Simulation summary

Task: estimate the transition-state theory on optB88-vdW//r2SCAN+rVV10 result for the reaction C5H9O2* + H2 → tBuCOOH + H* at a full inhibitor layer of pivalic acid (bound by tBuCOOH → C5H9O2* + ½ H2; 3.8 per nm²) on clean (0001) surface of ruthenium (cell footprint 1.57 nm², gas pressure set to 10 Pa) (remark: r2SCAN+rVV10 missed its lab check on layers' densities and losses).
Answer: common logarithm of the rate coefficient for the reverse process (per second) at 250 °C 9.9, Arrhenius activation energy for product desorption into the gas phase at 250 °C 1.03 eV, log10 k_des (k_des in s⁻¹) for the gaseous product at 250 °C 8.9 and log10 of the reactive sticking coefficient at 250 °C -5.9

Task: estimate the transition-state theory on HSE06-D3(BJ)//r2SCAN+rVV10 result for the reaction [C4H9S]* + HfCp(OMe)3 → OMe* + [C4H9S]Hf(C5H5)(OMe)2 (HfCp(OMe)3 = (cyclopentadienyl)trimethoxohafnium) at a full inhibitor layer of butanethiol (bound by BuSH + OH* → C4H9S* + H2O; 3.3 per nm²) on amorphous HfO2 surface bearing 6.7 OH groups per nm² (cell footprint 1.19 nm², gas pressure set to 10 Pa) (remark: not checked against measurements; from a constrained structure, not a true saddle; in the adsorbed product the ligand only bridges to the surface; one patch of a glass that a learned potential made; with estimated vibrations).
Answer: common logarithm of the rate coefficient for the reverse process (per second) at 250 °C 11.9

Task: estimate the transition-state theory on optB88-vdW//r2SCAN+rVV10 result for the reaction Mo(CO)6 → Mo(CO)5* + CO* at a full inhibitor layer of (dimethylamino)dimethyl(octyl)silane (bound by SiMe2(nOct)(NMe2) → SiC12H28N* + ½ H2; 1.1 per nm²) on clean (100)-oriented TiN surface (cell footprint 1.78 nm², gas pressure set to 10 Pa) (remark: not checked against measurements; from a constrained structure, not a true saddle; its electronic state is in doubt; with estimated vibrations).
Answer: common logarithm of the rate coefficient for the reverse process (per second) at 250 °C 12.8

Task: estimate the transition-state theory on r2SCAN+rVV10 result for the reaction MoCl5 → MoCl5* (between the inhibitors) at a full inhibitor layer of 1-octanethiol (bound by OctSH → C8H17S* + ½ H2; 6.1 per nm²), less one molecule per cell, on clean (110) surface of tungsten (cell footprint 1.48 nm², gas pressure set to 10 Pa) (remark: not checked against measurements; from a constrained structure, not a true saddle; the inhibitors move aside, over an unknown barrier; the top may be a constrained point on the way into the layer; with estimated vibrations).
Answer: common logarithm of the rate coefficient for the reverse process (per second) at 400 °C -12.3 and log10 of the reactive sticking coefficient at 400 °C -0.2

Q: What does transition-state theory on r2SCAN+rVV10 give for the reaction HfCp(NMe2)3 → C11H22HfN3* + H* (by C-H scission; HfCp(NMe2)3 = (cyclopentadienyl)tris(dimethylamido)hafnium) at a full inhibitor layer of thiophene (bound by thiophene → C4H3S* + ½ H2; 4.7 per nm²), less one molecule per cell, on clean (111) surface of copper (cell footprint 1.48 nm², gas pressure set to 10 Pa) (remark: not checked against measurements; a product has no bond to the surface, and might desorb; with estimated vibrations)?
A: The common logarithm of the rate coefficient for the reverse process (per second) at 250 °C is 10.8.

Task: estimate the transition-state theory on ωB97M-V//r2SCAN+rVV10 result for the reaction Hf(NEtMe)4 → Hf(NEtMe)3* + NEtMe* (Hf(NEtMe)4 = tetrakis(ethylmethylamido)hafnium) on a-Al2O3 (F coverage: 7.2 nm⁻²) (cell footprint 2.22 nm², gas pressure set to 10 Pa) (remark: r2SCAN+rVV10 missed its lab check on sticking probabilities; one patch of a glass that a learned potential made; the slab has a lower form).
Answer: common logarithm of the rate coefficient for the reverse process (per second) at 250 °C -6.2 and log10 of the reactive sticking coefficient at 250 °C 0.0

Task: estimate the transition-state theory on optB88-vdW//r2SCAN+rVV10 result for the reaction C4H11OSi* → CH3* + C3H8OSi* at a full inhibitor layer of methoxytrimethylsilane (bound by SiMe3(OMe) → SiC4H11O* + ½ H2; 2.6 per nm²) on clean (110) surface of molybdenum (slab cell with a surface area of 1.54 nm²) (remark: r2SCAN+rVV10 missed its lab check on layers' densities and losses; a higher saddle may lie on the way; other bonds change too; the products may lie far above their lowest places; with estimated vibrations).
Answer: common logarithm of the rate coefficient for the reverse process (per second) at 250 °C 6.9

Task: estimate the transition-state theory on HSE06-D3(BJ)//r2SCAN+rVV10 result for the reaction Si-H* + Ru(tmm)(CO)3 → Si-Ru(CO)3(tmm·H)* (Ru(tmm)(CO)3 = tricarbonyl(trimethylenemethane)ruthenium) on H-capped silicon (100)-(2×1) surface, one H on each atom of the dimers (cell footprint 1.18 nm², gas pressure set to 10 Pa) (remark: r2SCAN+rVV10 missed its lab check on sticking probabilities; from a constrained structure, not a true saddle; with estimated vibrations).
Answer: common logarithm of the rate coefficient for the reverse process (per second) at 250 °C -11.5 and log10 of the reactive sticking coefficient at 250 °C -14.1

Task: estimate the transition-state theory on optB88-vdW//r2SCAN+rVV10 result for the reaction MoCl5 → MoCl4* + Cl* at a full inhibitor layer of butanethiol (bound by BuSH + OH* → C4H9S* + H2O; 5.7 per nm²) on wurtzite CoO(0001) with 5.7 bridging OH per nm² (a model of cobalt's native oxide) (1.40 nm² cell, gas at 10 Pa) (remark: not checked against measurements; a higher saddle may lie on the way; a surface atom is drawn up, over an unknown barrier; from a constrained structure, not a true saddle; its electronic state is in doubt; other bonds change too; the inhibitors move aside, over an unknown barrier; the top is only an upper limit; the top may be a constrained point on the way into the layer; this method nearly closes the oxide's gap; with estimated vibrations).
Answer: common logarithm of the rate coefficient for the reverse process (per second) at 400 °C -2.2

Q: What does transition-state theory on optB88-vdW//r2SCAN+rVV10 give for the reaction N-H* + Ru(EtCp)2 → N-Ru(EtCp)* + EtCpH (Ru(EtCp)2 = bis(ethylcyclopentadienyl)ruthenium) on amorphous Si3N4 with 4.3 F and 4.3 NH per nm² (1.16 nm² cell, gas at 10 Pa) (remark: r2SCAN+rVV10 missed its lab check on sticking probabilities; its edge-sharing tetrahedra may be unusually reactive; one patch of a glass that a learned potential made; the slab has a lower form)?
A: The common logarithm of the rate coefficient for the reverse process (per second) at 250 °C is 5.1.